Simulation summary

Crystal, Space group, Method, Result
tetragonal La2YRh2, P4/mbm, DFT-r2SCAN, number of 4d electrons per rhodium atom in filled states 8.4; mean energy of the filled rhodium 4d states measured from the Fermi level -2.28 eV
monoclinic CeAu2Cl6, C2/c, r2SCAN+rVV10, density of electronic states at εF 0.47 per eV per atom
orthorhombic MgNb2O6, Pbcn, DFT-r2SCAN, electron effective mass along [001] 3.9 m_e; electron effective mass me* along the b direction 4.7 m_e; electron effective mass along a 23 m_e
orthorhombic Y2FeNiAl4, Amm2, DFT-r2SCAN, Y 4d partial density of states at the Fermi level per eV per Y atom 0.72; Fe 3d partial density of states at the Fermi level per eV per Fe atom 0.91; Ni 3d partial density of states at the Fermi level per eV per Ni atom 0.39; Al 3p partial density of states at the Fermi level per eV per Al atom 0.33
hexagonal SrIr, P6_3/mmc, r2SCAN+rVV10, CIE 1976 lightness 67; a* (CIELAB colour) 4; color parameter b* 1; C*ab 5
tetragonal Ca2Zr2BiSb, P4mm, r2SCAN+rVV10, bare Drude plasma energy 2.59 eV; smallest eigenvalue of the unscreened plasma frequency tensor 0.50 eV; energy of the lowest-lying plasmon 14.65 eV; opaque-surface solar absorptance α_sol 58 %; visible transmittance T_vis at a film thickness of 10 nm 40 %; width of the hyperbolic frequency range 0.25 eV
La2MgAu3Zn4, P-4m2, DFT-r2SCAN, volume-normalized absorption cross section of a small nanosphere in water (400–700 nm) 26 μm²/μm³; volume-normalized absorption cross section of a small nanosphere in water (700–1350 nm) 5.2 μm²/μm³
monoclinic Rb3Ba2USe6, C2/m, r2SCAN+rVV10, magnetic moment per atom 0.00 μB/atom
orthorhombic CaYIr2Ge4, Immm, DFT-r2SCAN, "plasma energy ħω_p 3.35 eV; RMS Fermi velocity 5.17 ×10⁵ m/s; ρ0λ product 24.5 ×10⁻¹⁶ Ω m²; ωp,min 2.38 eV; highest plasma frequency ωp in any direction 4.66 eV; best-axis ρλ 14.0 ×10⁻¹⁶ Ω m²"
hexagonal LaPtP, P6_3/mmc, DFT-HSE06, calculated bandgap 0.00 eV
rhombohedral Na3EuF6, R-3, DFT-r2SCAN, formation energy per atom -3.32 eV per atom
rhombohedral La2Au17, R-3m, DFT-r2SCAN, bare Drude plasma energy 3.90 eV; smallest eigenvalue of the unscreened plasma frequency tensor 3.53 eV; energy of the lowest-lying plasmon 22.41 eV; quasi-static Q_LSPR (−ε1/ε2) at 633 nm 0.71; opaque-surface solar absorptance α_sol 34 %; visible transmittance T_vis at a film thickness of 10 nm 37 %
C5H8O3S, P-1, DFT-HSE06, calculated bandgap 5.48 eV
hexagonal Ca3Rh, P6_3/m, DFT-r2SCAN, Ca–Rh nearest-neighbor distance 3.02 Å
hexagonal Mg2Ni3Ge, P6_3/mmc, DFT-r2SCAN, bare Drude plasma energy 3.50 eV; smallest eigenvalue of the unscreened plasma frequency tensor 2.85 eV; energy of the lowest-lying plasmon 16.50 eV; quasi-static Q_LSPR (−ε1/ε2) at 633 nm 0.65; opaque-surface solar absorptance α_sol 37 %; visible transmittance T_vis at a film thickness of 10 nm 34 %
YMgAg, Pnma, DFT-r2SCAN, formation energy per atom -0.26 eV per atom